First-principles data

[HSE06 at r²SCAN's lattice] wurtzite GaN in P63mc, In on Ga's site next to interstitial F, charge -1, Cs symmetry (remark: further local modes may be missing): average distance between the defect F atom and 3 neighboring Ga atoms = 2.005 Å